r²SCAN+U gives Sr2CrSnO6 (C2/m, No. 12) a main component V_zz of the EFG tensor at Sr of 3.42 ×10²¹ V/m², an EFG asymmetry parameter η at the Sr site of 0.80, a Sr NQCC (absolute value) of 25.3 MHz, a highest NQR transition frequency for Sr of 3.98 MHz, a main component V_zz of the EFG tensor at Cr of -8.18 ×10²¹ V/m² and an EFG asymmetry parameter η at the Cr site of 0.00.
r²SCAN+rVV10 gives C15H14N2OS (P-1, No. 2) a number of electrons in occupied 2p states per N atom of 3.4, a band center ε_2p − E_VBM of occupied N states of -5.84 eV, a number of electrons in occupied 3p states per S atom of 4.4 and a band center ε_3p − E_VBM of occupied S states of -1.25 eV.
r²SCAN gives ZrV2B6 (P6/mmm) a plasma frequency ω_p of 3.88 eV, a v_F,rms of 3.55 ×10⁵ m/s, a ρλ of 12.7 ×10⁻¹⁶ Ω m², a min. plasma freq. of 3.52 eV, an ω_p,max of 4.51 eV and a ρλ product along the best axis of 9.11 ×10⁻¹⁶ Ω m².
r²SCAN predicts that BaYB12 (Fm-3m, No. 225) has a 450 nm reflectance of 27 %, a 550 nm reflectance of 22 %, a 633 nm reflectance of 15 % and a 650 nm reflectance of 13 %.
r²SCAN gives MnCo2 (Cmmm, No. 65) a mean Bader charge on manganese atoms of 0.45 e and a mean Bader charge on cobalt atoms of -0.23 e.
r²SCAN gives NbCoRh (Ima2) a number of electrons in occupied 4d states per Nb atom of 4.2, a Nb 4d-band center vs. E_F (occupied states) of -2.79 eV, a number of electrons in occupied 3d states per Co atom of 7.7, a Co 3d-band center vs. E_F (occupied states) of -2.52 eV, a number of electrons in occupied 4d states per Rh atom of 8.2 and a Rh 4d-band center vs. E_F (occupied states) of -2.88 eV.
r²SCAN predicts that RhSb2O6 (P42/mnm) has a ρλ figure of merit along the worst transport axis of 59.8 ×10⁻¹⁶ Ω m².
HSE predicts that Ni4Ir2In2C (P4/mmm, No. 123) has a theoretical band gap of 0.00 eV.